transition-state theory with Eckart tunneling on PW6B95-D3(BJ)//ωB97X-D3(BJ) gives the gas-phase reaction CH3CH2SH + cyclo[OSiH2OSiH2OSiH2] → CH3CH2SSiH2OSiH2OSiH2OH (second reactant: a molecular model of a siloxane ring of three Si; surface modeled: silica) (remark: not checked against measurements) a log10 k_HPL at 100 °C (k in cm³/molecule/s) of -33.1, a log10 k_HPL at 200 °C (k in cm³/molecule/s) of -29.2, a log10 k_HPL at 300 °C (k in cm³/molecule/s) of -26.7 and a log10 k_HPL at 400 °C (k in cm³/molecule/s) of -24.9.
transition-state theory with Eckart tunneling on PBE0-D3(BJ)//ωB97X-D3(BJ) predicts that the homogeneous gas reaction in which BCl3 and BH3 swap ligands to yield BHCl2 and BH2Cl (remark: not checked against measurements; overstated, as the saddle lies below the reactants) has a log10 k_HPL at 100 °C (k in cm³/molecule/s) of -11.0, a log10 k_HPL at 200 °C (k in cm³/molecule/s) of -11.4, a log10 k_HPL at 300 °C (k in cm³/molecule/s) of -11.6 and a log10 k_HPL at 400 °C (k in cm³/molecule/s) of -11.7.
transition-state theory with Eckart tunneling on PBE0-D3(BJ)//ωB97X-D3(BJ) gives the homogeneous gas reaction in which AlF3 and SiH2Cl2 swap ligands to yield AlClF2 and SiH2ClF (remark: not checked against measurements; overstated, as the saddle lies below the reactants) a log10 k_HPL at 100 °C (k in cm³/molecule/s) of -12.2, a log10 k_HPL at 200 °C (k in cm³/molecule/s) of -12.6, a log10 k_HPL at 300 °C (k in cm³/molecule/s) of -12.9 and a log10 k_HPL at 400 °C (k in cm³/molecule/s) of -13.0.
transition-state theory with Eckart tunneling on PBE0-D3(BJ)//ωB97X-D3(BJ) gives the homogeneous gas reaction in which TaCl5 and SiH2I2 swap ligands to yield TaCl4I and SiH2ClI (remark: not checked against measurements) a log10 k_HPL at 100 °C (k in cm³/molecule/s) of -23.9, a log10 k_HPL at 200 °C (k in cm³/molecule/s) of -22.1, a log10 k_HPL at 300 °C (k in cm³/molecule/s) of -20.9 and a log10 k_HPL at 400 °C (k in cm³/molecule/s) of -20.1.
transition-state theory with Eckart tunneling on ωB97M-V//ωB97X-D3(BJ) gives the gas-phase reaction RuCp2 + SiH(NH2)3 → RuHCp + Si(NH2)3(cyclo[CHCHCHCHCH]) (second reactant: a molecular model of a hydride on nitride; surface modeled: silicon nitride) (remark: not checked against measurements; in ωB97M-V at 300 °C it's limited by the products' separation, so only an upper bound; another of the model's groups binds in the highest saddle, which may lie too low) a log10 k_HPL at 100 °C (k in cm³/molecule/s) of -54.0, a log10 k_HPL at 200 °C (k in cm³/molecule/s) of -44.0, a log10 k_HPL at 300 °C (k in cm³/molecule/s) of -37.4 and a log10 k_HPL at 400 °C (k in cm³/molecule/s) of -32.9.
transition-state theory with Eckart tunneling on ωB97M-V//ωB97X-D3(BJ) gives the abstraction SiH2Cl2(g) + O(g) → SiHCl2(g) + OH(g) a log10 k_HPL at 100 °C (k in cm³/molecule/s) of -12.1, a log10 k_HPL at 200 °C (k in cm³/molecule/s) of -11.9, a log10 k_HPL at 300 °C (k in cm³/molecule/s) of -11.8 and a log10 k_HPL at 400 °C (k in cm³/molecule/s) of -11.7.
transition-state theory with Eckart tunneling on PBE0-D3(BJ)//ωB97X-D3(BJ) predicts that the gas-phase ligand exchange Rh(CH2CHCH2)3 + Al(CH3)3 → Rh(CH2CHCH2)2(CH3) + Al(CH2CHCH2)(CH3)2 (remark: not checked against measurements; part of the path wasn't followed, so the barrier may be higher; a lower saddle may exist) has a log10 k_HPL at 100 °C (k in cm³/molecule/s) of -24.7, a log10 k_HPL at 200 °C (k in cm³/molecule/s) of -23.0, a log10 k_HPL at 300 °C (k in cm³/molecule/s) of -21.8 and a log10 k_HPL at 400 °C (k in cm³/molecule/s) of -20.9.
transition-state theory with Eckart tunneling on PBE0-D3(BJ)//ωB97X-D3(BJ) gives the CoCl + SiH3Cl abstraction channel of the gas-phase CoCl2 + SiH3 reaction (remark: not checked against measurements; in ωB97M-V at 300 °C it's limited by collisions, so only an upper bound; part of the path wasn't followed, so the barrier may be higher; overstated, as the saddle lies below the reactants) a log10 k_HPL at 100 °C (k in cm³/molecule/s) of -9.4, a log10 k_HPL at 200 °C (k in cm³/molecule/s) of -9.3, a log10 k_HPL at 300 °C (k in cm³/molecule/s) of -9.3 and a log10 k_HPL at 400 °C (k in cm³/molecule/s) of -9.2.
transition-state theory with Eckart tunneling on CCSD(T)//ωB97X-D3(BJ) gives the gas-phase oxidative addition CuCp + Si2H6 → Cu(SiH3)2Cp (remark: the same calculation in ωB97M-V missed its lab check on rates; in ωB97M-V at 300 °C it's limited by collisions, so only an upper bound; overstated, as the saddle lies below the reactants; may be far slower at low pressure; its basis overbinds saddles with such heavy atoms, so the barrier is probably too low) a log10 k_HPL at 100 °C (k in cm³/molecule/s) of -9.5, a log10 k_HPL at 200 °C (k in cm³/molecule/s) of -9.4, a log10 k_HPL at 300 °C (k in cm³/molecule/s) of -9.4 and a log10 k_HPL at 400 °C (k in cm³/molecule/s) of -9.3.
transition-state theory with Eckart tunneling on PBE0-D3(BJ)//ωB97X-D3(BJ) predicts that the gas-phase protolysis TaBr5 + HCl → TaBr4Cl + HBr (remark: the same calculation in ωB97M-V missed its lab check on rates) has a log10 k_HPL at 100 °C (k in cm³/molecule/s) of -14.5, a log10 k_HPL at 200 °C (k in cm³/molecule/s) of -14.2, a log10 k_HPL at 300 °C (k in cm³/molecule/s) of -14.0 and a log10 k_HPL at 400 °C (k in cm³/molecule/s) of -13.8.
transition-state theory with Eckart tunneling on PBE0-D3(BJ)//ωB97X-D3(BJ) gives the reaction of AlH(CH3)2 with HCl to form AlH(CH3)Cl and CH4 in the gas phase (remark: the same calculation in ωB97M-V missed its lab check on rates) a log10 k_HPL at 100 °C (k in cm³/molecule/s) of -11.6, a log10 k_HPL at 200 °C (k in cm³/molecule/s) of -11.8, a log10 k_HPL at 300 °C (k in cm³/molecule/s) of -12.0 and a log10 k_HPL at 400 °C (k in cm³/molecule/s) of -12.0.
transition-state theory with Eckart tunneling on ωB97M-V//ωB97X-D3(BJ) predicts that the gas-phase ligand exchange Ru(Me-amd)2(CO)2 + SiH2Cl2 → Ru(Me-amd)Cl(CO)2 + SiH2ClN(C(CH3)(NCH3))(CH3) (Me-amd: N,N'-dimethylacetamidinate) (remark: not checked against measurements; overstated, as the saddle lies below the reactants) has a log10 k_HPL at 100 °C (k in cm³/molecule/s) of -17.8, a log10 k_HPL at 200 °C (k in cm³/molecule/s) of -17.5, a log10 k_HPL at 300 °C (k in cm³/molecule/s) of -17.3 and a log10 k_HPL at 400 °C (k in cm³/molecule/s) of -17.1.
transition-state theory with Eckart tunneling on PBE0-D3(BJ)//ωB97X-D3(BJ) gives the gas-phase silylation Ga(CH3)3 + Si2H6 → Ga(SiH3)(CH3)2 + SiH3CH3 (remark: not checked against measurements) a log10 k_HPL at 100 °C (k in cm³/molecule/s) of -32.5, a log10 k_HPL at 200 °C (k in cm³/molecule/s) of -28.8, a log10 k_HPL at 300 °C (k in cm³/molecule/s) of -26.3 and a log10 k_HPL at 400 °C (k in cm³/molecule/s) of -24.5.
transition-state theory with Eckart tunneling on PW6B95-D3(BJ)//ωB97X-D3(BJ) predicts that the gas-phase reaction HCl + Si(OH)3(Si(OH)3) → SiH(OH)3 + SiCl(OH)3 (second reactant: a molecular model of an oxygen vacancy, which is an Si-Si bond; surface modeled: silica) (remark: not checked against measurements) has a log10 k_HPL at 100 °C (k in cm³/molecule/s) of -24.4, a log10 k_HPL at 200 °C (k in cm³/molecule/s) of -22.2, a log10 k_HPL at 300 °C (k in cm³/molecule/s) of -20.7 and a log10 k_HPL at 400 °C (k in cm³/molecule/s) of -19.6.
transition-state theory with Eckart tunneling on PW6B95-D3(BJ)//ωB97X-D3(BJ) gives the gas-phase reaction Hf(N(CH3)2)4 + cyclo[NHSiH2NHSiH2] → Hf(NHSiH2NHSiH2N(CH3)2)(N(CH3)2)3 (second reactant: a molecular model of a silazane ring of two Si; surface modeled: silicon nitride) (remark: not checked against measurements; a structure keeps a stray imaginary mode; overstated, as the saddle lies below the reactants) a log10 k_HPL at 100 °C (k in cm³/molecule/s) of -9.6, a log10 k_HPL at 200 °C (k in cm³/molecule/s) of -9.7, a log10 k_HPL at 300 °C (k in cm³/molecule/s) of -10.4 and a log10 k_HPL at 400 °C (k in cm³/molecule/s) of -11.3.
transition-state theory with Eckart tunneling on r2SCAN-D4//ωB97X-D3(BJ) gives the gas-phase oxidative addition Ir(hfac)(CO)2 + H2 → IrH2(hfac)(CO)2 (hfac: hexafluoroacetylacetonate) (remark: the same calculation in ωB97M-V missed its lab check on rates; may be far slower at low pressure) a log10 k_HPL at 100 °C (k in cm³/molecule/s) of -24.5, a log10 k_HPL at 200 °C (k in cm³/molecule/s) of -21.8, a log10 k_HPL at 300 °C (k in cm³/molecule/s) of -20.0 and a log10 k_HPL at 400 °C (k in cm³/molecule/s) of -18.7.
transition-state theory with Eckart tunneling on PW6B95-D3(BJ)//ωB97X-D3(BJ) gives the gas-phase protolysis MoCp(CO)2(NO) + HCl → MoCl(CO)2(NO) + CpH (remark: the same calculation in ωB97M-V missed its lab check on rates) a log10 k_HPL at 100 °C (k in cm³/molecule/s) of -29.1, a log10 k_HPL at 200 °C (k in cm³/molecule/s) of -25.8, a log10 k_HPL at 300 °C (k in cm³/molecule/s) of -23.7 and a log10 k_HPL at 400 °C (k in cm³/molecule/s) of -22.2.
transition-state theory with Eckart tunneling on PW6B95-D3(BJ)//ωB97X-D3(BJ) predicts that Zn(CH3)2 + Si2H6 → Zn(SiH3)(CH3) + SiH3CH3 (silylation, gas phase) (remark: not checked against measurements) has a log10 k_HPL at 100 °C (k in cm³/molecule/s) of -34.5, a log10 k_HPL at 200 °C (k in cm³/molecule/s) of -30.2, a log10 k_HPL at 300 °C (k in cm³/molecule/s) of -27.3 and a log10 k_HPL at 400 °C (k in cm³/molecule/s) of -25.2.
transition-state theory with Eckart tunneling on ωB97M-V//ωB97X-D3(BJ) predicts that the gas-phase reaction HfCpCl3 + SiF(OH)(OSiH3)2 → Hf(OSiF(OSiH3)2)CpCl2 + HCl (second reactant: a molecular model of a silanol beside a fluoride; surface modeled: silica) (remark: not checked against measurements; overstated, as the saddle lies below the reactants) has a log10 k_HPL at 100 °C (k in cm³/molecule/s) of -17.4, a log10 k_HPL at 200 °C (k in cm³/molecule/s) of -17.5, a log10 k_HPL at 300 °C (k in cm³/molecule/s) of -17.5 and a log10 k_HPL at 400 °C (k in cm³/molecule/s) of -17.5.
transition-state theory with Eckart tunneling on ωB97M-V//ωB97X-D3(BJ) gives the homogeneous gas reaction in which RhF6 and AlCl3 swap ligands to yield RhClF5 and AlCl2F (remark: not checked against measurements; in ωB97M-V at 300 °C it's limited by collisions, so only an upper bound; a lower saddle may exist; overstated, as the saddle lies below the reactants; the pair may be trapped as a complex) a log10 k_HPL at 100 °C (k in cm³/molecule/s) of -9.6, a log10 k_HPL at 200 °C (k in cm³/molecule/s) of -9.6, a log10 k_HPL at 300 °C (k in cm³/molecule/s) of -9.5 and a log10 k_HPL at 400 °C (k in cm³/molecule/s) of -9.5.
transition-state theory with Eckart tunneling on ωB97M-V//ωB97X-D3(BJ) gives MoO2Cl2 + HCHO → Mo(HCOO)(OH)Cl2 (addition, gas phase) (remark: not checked against measurements; needs a change of spin, so may be far slower; may be far slower at low pressure) a log10 k_HPL (singlet pathway, T = 100 °C, k in cm³/molecule/s) of -43.2, a log10 k_HPL (singlet pathway, T = 200 °C, k in cm³/molecule/s) of -37.7, a log10 k_HPL (singlet pathway, T = 300 °C, k in cm³/molecule/s) of -33.9 and a log10 k_HPL (singlet pathway, T = 400 °C, k in cm³/molecule/s) of -31.2.
transition-state theory with Eckart tunneling on PW6B95-D3(BJ)//ωB97X-D3(BJ) gives the gas-phase reaction H2O + cyclo[CH2SiH2CH2SiH2] → CH3SiH2CH2SiH2OH (second reactant: a molecular model of a carbosilane ring of two Si; surface modeled: a low-k organosilicate) (remark: not checked against measurements) a log10 k_HPL at 100 °C (k in cm³/molecule/s) of -31.5, a log10 k_HPL at 200 °C (k in cm³/molecule/s) of -27.6, a log10 k_HPL at 300 °C (k in cm³/molecule/s) of -25.1 and a log10 k_HPL at 400 °C (k in cm³/molecule/s) of -23.3.
transition-state theory with Eckart tunneling on ωB97M-V//ωB97X-D3(BJ) predicts that the gas-phase oxidative addition CoCp(CO) + H2 → CoH2Cp(CO) (remark: this method missed its lab check on rates; needs a change of spin, so may be far slower; overstated, as the saddle lies below the reactants; may be far slower at low pressure; a path in another spin may be far faster) has a log10 k_HPL (singlet pathway, T = 100 °C, k in cm³/molecule/s) of -11.7, a log10 k_HPL (singlet pathway, T = 200 °C, k in cm³/molecule/s) of -12.0, a log10 k_HPL (singlet pathway, T = 300 °C, k in cm³/molecule/s) of -12.2 and a log10 k_HPL (singlet pathway, T = 400 °C, k in cm³/molecule/s) of -12.3.
transition-state theory with Eckart tunneling on ωB97M-V//ωB97X-D3(BJ) predicts that the homogeneous gas reaction in which Rh(CH2CHCH2)3 and Al(CH3)2Cl swap ligands to yield Rh(CH2CHCH2)2Cl and Al(CH2CHCH2)(CH3)2 (remark: not checked against measurements; in ωB97M-V at 300 °C it's limited by the products' separation, so only an upper bound) has a log10 k_HPL at 100 °C (k in cm³/molecule/s) of -24.4, a log10 k_HPL at 200 °C (k in cm³/molecule/s) of -21.0, a log10 k_HPL at 300 °C (k in cm³/molecule/s) of -18.8 and a log10 k_HPL at 400 °C (k in cm³/molecule/s) of -17.8.
transition-state theory with Eckart tunneling on ωB97M-V//ωB97X-D3(BJ) gives the gas-phase silylation Sc(MeCp)3 + SiH4 → Sc(MeCp)2(SiH3) + MeCpH (MeCpH: 1-methylcyclopentadiene) (remark: not checked against measurements) a log10 k_HPL at 100 °C (k in cm³/molecule/s) of -28.9, a log10 k_HPL at 200 °C (k in cm³/molecule/s) of -25.7, a log10 k_HPL at 300 °C (k in cm³/molecule/s) of -23.5 and a log10 k_HPL at 400 °C (k in cm³/molecule/s) of -22.0.
transition-state theory with Eckart tunneling on PBE0-D3(BJ)//ωB97X-D3(BJ) gives the gas-phase reaction Ru(C2H5)Cp(CO)2 + cyclo[OSiH2OSiH2OSiH2] → Ru(OSiH2OSiH2OSiH2CH2CH3)Cp(CO)2 (second reactant: a molecular model of a siloxane ring of three Si; surface modeled: silica) (remark: not checked against measurements; part of the path wasn't followed, so the barrier may be higher) a log10 k_HPL at 100 °C (k in cm³/molecule/s) of -49.8, a log10 k_HPL at 200 °C (k in cm³/molecule/s) of -42.6, a log10 k_HPL at 300 °C (k in cm³/molecule/s) of -37.9 and a log10 k_HPL at 400 °C (k in cm³/molecule/s) of -34.5.
transition-state theory with Eckart tunneling on CCSD(T)//ωB97X-D3(BJ) gives MoO2Br2 + N2H4 → MoO(NH2NH)(OH)Br2 (addition, gas phase) (remark: not checked against measurements; may be far slower at low pressure; its basis overbinds saddles with such heavy atoms, so the barrier is probably too low) a log10 k_HPL at 100 °C (k in cm³/molecule/s) of -23.5, a log10 k_HPL at 200 °C (k in cm³/molecule/s) of -21.8, a log10 k_HPL at 300 °C (k in cm³/molecule/s) of -20.7 and a log10 k_HPL at 400 °C (k in cm³/molecule/s) of -19.8.
transition-state theory with Eckart tunneling on r2SCAN-D4//ωB97X-D3(BJ) gives the gas-phase oxidative addition Ru(Me-amd)2(CO) + HCl → RuH(Me-amd)2Cl(CO) (Me-amd: N,N'-dimethylacetamidinate) (remark: the same calculation in ωB97M-V missed its lab check on rates; part of the path wasn't followed, so the barrier may be higher; one step's saddle wasn't found in DFT; overstated, as the saddle lies below the reactants; may be far slower at low pressure) a log10 k_HPL at 100 °C (k in cm³/molecule/s) of -10.6, a log10 k_HPL at 200 °C (k in cm³/molecule/s) of -11.0, a log10 k_HPL at 300 °C (k in cm³/molecule/s) of -11.3 and a log10 k_HPL at 400 °C (k in cm³/molecule/s) of -11.5.
transition-state theory with Eckart tunneling on PW6B95-D3(BJ)//ωB97X-D3(BJ) predicts that the gas-phase reaction MoCl5 + Si(OCH3)(OSiH3)3 → Mo(CH3O)Cl4 + SiCl(OSiH3)3 (second reactant: a molecular model of a methoxy group; surface modeled: silica) (remark: not checked against measurements) has a log10 k_HPL at 100 °C (k in cm³/molecule/s) of -22.3, a log10 k_HPL at 200 °C (k in cm³/molecule/s) of -21.3, a log10 k_HPL at 300 °C (k in cm³/molecule/s) of -20.6 and a log10 k_HPL at 400 °C (k in cm³/molecule/s) of -20.1.
transition-state theory with Eckart tunneling on PW6B95-D3(BJ)//ωB97X-D3(BJ) predicts that the gas-phase reaction Hf(CH3O)3Cp + cyclo[OSiH2OSiH2] → Hf(OSiH2OSiH2OCH3)(CH3O)2Cp (second reactant: a molecular model of a siloxane ring of two Si; surface modeled: silica) (remark: not checked against measurements; in ωB97M-V at 300 °C it's limited by collisions, so only an upper bound; overstated, as the saddle lies below the reactants) has a log10 k_HPL at 100 °C (k in cm³/molecule/s) of -9.6, a log10 k_HPL at 200 °C (k in cm³/molecule/s) of -9.5, a log10 k_HPL at 300 °C (k in cm³/molecule/s) of -9.5 and a log10 k_HPL at 400 °C (k in cm³/molecule/s) of -9.5.
transition-state theory with Eckart tunneling on r2SCAN-D4//ωB97X-D3(BJ) predicts that the gas-phase ligand exchange HfCl4 + Si2H6 → HfHCl3 + SiH3SiH2Cl (remark: not checked against measurements) has a log10 k_HPL at 100 °C (k in cm³/molecule/s) of -30.5, a log10 k_HPL at 200 °C (k in cm³/molecule/s) of -27.1, a log10 k_HPL at 300 °C (k in cm³/molecule/s) of -24.9 and a log10 k_HPL at 400 °C (k in cm³/molecule/s) of -23.3.
transition-state theory with Eckart tunneling on r2SCAN-D4//ωB97X-D3(BJ) gives the gas-phase reaction CH3CH2OH + SiF(OSiH3)3 → HF + Si(OSiH3)3(OCH2CH3) (second reactant: a molecular model of a fluoride; surface modeled: silica) (remark: not checked against measurements) a log10 k_HPL at 100 °C (k in cm³/molecule/s) of -26.7, a log10 k_HPL at 200 °C (k in cm³/molecule/s) of -24.4, a log10 k_HPL at 300 °C (k in cm³/molecule/s) of -23.0 and a log10 k_HPL at 400 °C (k in cm³/molecule/s) of -21.9.